First-principles data

WC gives CsBi2F7 [Cmmm] (remark: doubtful: it includes the strain energy of another functional's geometry) a formation energy of -2.51 eV/atom.
BLYP gives intermetallic Sr2Ag8ZnHg [P-6m2] a formation energy of -0.24 eV/atom.
LDA predicts that CaLaPd2As2 (calcium lanthanum palladium arsenide) [P-3m1] (remark: doubtful: it includes the strain energy of another functional's geometry) has a formation energy of -1.12 eV/atom.
PBEsol gives Ba2ZrTaO6 [Fm-3m] a formation energy of -3.23 eV/atom.
LDA predicts that Cd3Al2Se6 (cadmium aluminum selenide) [R3] (remark: doubtful: it includes the strain energy of another functional's geometry) has a formation energy of -0.64 eV/atom.
SCAN gives intermetallic ScZrRh2 [Fm-3m] (remark: doubtful: it includes the strain energy of another functional's geometry) a formation energy of -1.02 eV/atom.
BLYP predicts that BaSr3Zn4In4 [Pm] (remark: doubtful: it includes the strain energy of another functional's geometry) has a formation energy of -0.39 eV/atom.
BEEF-vdW predicts that intermetallic Mg4Al [Immm] has a formation energy of 0.02 eV/atom.
AM05 gives Pt4Si3Ge [Pm] (remark: doubtful: it includes the strain energy of another functional's geometry) a formation energy of -0.68 eV/atom.
PBEsol gives MgCd3O4 (magnesium cadmium oxide) [P-43m] a formation energy of -1.41 eV/atom.
AM05 gives TaMoGe2Si2 [Amm2] (remark: doubtful: it includes the strain energy of another functional's geometry) a formation energy of -0.39 eV/atom.
PBEsol+D3(BJ) gives Ag2ZnCl4 (silver zinc chloride) [I-4] a formation energy of -0.73 eV/atom.
PET-OMat-S (machine-learned potential) predicts that intermetallic Ba2SrCa7Zn2 [I4mm] has a formation energy of -0.05 eV/atom.
LDA predicts that ScAlCO [R-3m] (remark: doubtful: it includes the strain energy of another functional's geometry) has a formation energy of -1.91 eV/atom.
PBEsol predicts that V2CGe [R3m] has a formation energy of -0.56 eV/atom.
PBEsol gives K4SiGeAs4 [I222] a formation energy of -0.42 eV/atom.
WC gives lithium orthoantimonate [P-43n] (remark: doubtful: it includes the strain energy of another functional's geometry) a formation energy of -1.72 eV/atom.
r²SCAN predicts that Mg2AsN3 [Cmc21] has a formation energy of -0.66 eV/atom.
HSE06 gives La3Sb2Se [P-3m1] (remark: doubtful: it includes the strain energy of another functional's geometry) a formation energy of -1.76 eV/atom.
r²SCAN gives RbKTl2Br2Cl2 [P2/m] a formation energy of -1.62 eV/atom.
PET-OMat-S (machine-learned potential) gives KRb2ScCl6 [R-3] a formation energy of -2.24 eV/atom.
LDA predicts that Hg2SSe [P-4m2] (remark: doubtful: it includes the strain energy of another functional's geometry) has a formation energy of -0.24 eV/atom.
SCAN predicts that CaCo3B2 (calcium cobalt boride) [P6/mmm] (remark: doubtful: it includes the strain energy of another functional's geometry) has a formation energy of -0.25 eV/atom.
r²SCAN gives Ga3AlN3P [R3m] a formation energy of -0.57 eV/atom.
LDA gives NaK2OCl [P4/mbm] (remark: doubtful: it includes the strain energy of another functional's geometry) a formation energy of -1.62 eV/atom.
SG4 predicts that ZnCd2Al2S6 (zinc cadmium aluminum sulfide) [P1] has a formation energy of -0.76 eV/atom.
mBEEF predicts that Al6TeO12 [R-3] (remark: doubtful: it includes the strain energy of another functional's geometry) has a formation energy of -2.77 eV/atom.
PBEsol gives intermetallic Zr3ScIn2Al2 [I4mm] a formation energy of -0.44 eV/atom.
BEEF-vdW predicts that AgAlSnS4 (silver aluminum tin sulfide) [I-4] has a formation energy of -0.66 eV/atom.
PBEsol gives intermetallic LaCd2 [Fd-3m] a formation energy of -0.35 eV/atom.
r²SCAN gives SnCd3S2Se2 [R3m] a formation energy of -0.62 eV/atom.
PET-OMAD-S (machine-learned potential) predicts that CsLiTeBr6 [P312] has a formation energy of -1.10 eV/atom.